First-principles data

At the r²SCAN+rVV10 level, a free-standing (001) slab of polar orthorhombic (Pca21) Hf₀.₅Zr₀.₅O₂ with 6 cation layers (polar axis c, Hf and Zr in alternate planes, 1×2 cell, with 2 × (OH⁻ added on the positive face and H⁺ added on the negative face), doped with 2 N for O and 1 O vacancy per 53 Å² cell, dopants in the outermost cation layer at the polarization's positive face) (remark: not checked against measurements; includes a lasting rearrangement of the host) shows a shortest distance from N to O vacancy of 5.02 Å, a shortest distance from N to N of 3.49 Å, a shortest distance from O vacancy to N of 4.11 Å and a mean change in the bond vectors far from the dopants of 0.01 Å.